First-principles data

Task: estimate the r²SCAN result for a thin film exposing the (110) face of WIr2Ga (thickness: approx. 10 Å).
Answer: E_vac − E_F 4.77 eV

Q: What does r²SCAN+rVV10 give for a Ti2Rh6B(111) slab (No. 225) (thickness t = 9.0 Å)?
A: The E_vac − E_F is 5.28 eV.

Task: estimate the r²SCAN result for a (11-20) film of SrAl (about 9 Å thick, with Sn for the outermost Al).
Answer: E_vac − E_F 3.29 eV

Task: estimate the r²SCAN+SOC result for a platinum monoboride(10-10) slab (No. 164) (thickness t = 10.6 Å).
Answer: E_vac − E_F 5.43 eV

Q: What does PBEsol give for a thin film exposing the (101) face of Th2Ge (around 12 angstroms thick, outermost germanium swapped out for gallium)?
A: The E_vac − E_F is 3.17 eV.

Q: What does PBEsol give for a thin film exposing the (11-20) face of Ba2PdGe (~9 Å thick, indexed on the ordered crystal's axes, outermost Pd replaced by Au)?
A: The E_vac − E_F is 2.81 eV.

When Co (fcc, Fm-3m) is measured, the work function is 5 eV.
Task: estimate the HSE06 result for a cobalt(111) slab (No. 225) (thickness t = 4.0 Å) (remark: doubtful).
Answer: E_vac − E_F 4.28 eV

Measurements on SrB6 (Pm-3m) find a work function of 2.7 eV (effective Richardson value, thermionic emission).
Q: What does PBEsol give for a strontium hexaboride(110) slab (No. 221) (thickness t = 8.9 Å)?
A: The E_vac − E_F is 4.92 eV.

Task: estimate the r²SCAN+SOC result for the (100) surface of CaHfIr (P4/nmm) (9.0 Å film).
Answer: E_vac − E_F 3.26 eV

Task: estimate the r²SCAN result for a NiCuTe(110) slab (No. 216) (thickness t = 8.2 Å).
Answer: E_vac − E_F 4.78 eV

Task: estimate the PBEsol result for a zircon-type thulium vanadate(110) slab (thickness t = 7.5 Å).
Answer: E_vac − E_F 6.84 eV

Task: estimate the r²SCAN result for an isolated sheet of TaSn2S4Se2.
Answer: E_vac − E_F 5.45 eV

Task: estimate the HSE06 result for a hexagonal Ni3Sn(10-10) slab (thickness t = 13.6 Å).
Answer: E_vac − E_F 4.34 eV

Q: What does PBEsol give for the (001) surface of CaNiIn2 (Cmcm) (3.8 Å film)?
A: The E_vac − E_F is 3.79 eV.

Q: What does HSE06 give for a PtSeTe(010) slab (No. 11) (thickness t = 9.8 Å)?
A: The E_vac − E_F is 5.07 eV.

Q: What does PBEsol give for a ZrRuRhGa(110) slab (No. 216) (thickness t = 4.4 Å)?
A: The E_vac − E_F is 4.22 eV.

Task: estimate the HSE06 result for a thin film exposing the (110) face of Ta3MnRu2 (around 9 angstroms thick, outermost manganese swapped out for iron).
Answer: E_vac − E_F 4.70 eV

Q: What does r²SCAN give for a MgNi6Ga8(10-11) slab (No. 148) (thickness t = 11.2 Å)?
A: The E_vac − E_F is 4.57 eV.

Task: estimate the r²SCAN result for a Rh2AgSn2(101) slab (No. 127) (thickness t = 11.4 Å).
Answer: E_vac − E_F 4.39 eV

Task: estimate the PBEsol result for the (10-10) surface of NiPo (P63/mmc) (7.2 Å film).
Answer: E_vac − E_F 4.18 eV

Task: estimate the TASK result for the (100) surface of IrB (Cmcm) (8.1 Å film).
Answer: E_vac − E_F 4.61 eV

Q: What does HSE06 give for a La5In3(100) slab (No. 140) (thickness t = 12.7 Å)?
A: The E_vac − E_F is 3.29 eV.

Q: What does vdW-DF-C09 give for a MnCo4Al5(110) slab (No. 123) (thickness t = 8.0 Å)?
A: The E_vac − E_F is 4.74 eV.

Q: What does r²SCAN+SOC give for a Nb2Si(101) slab (No. 140) (thickness t = 5.9 Å)?
A: The E_vac − E_F is 3.80 eV.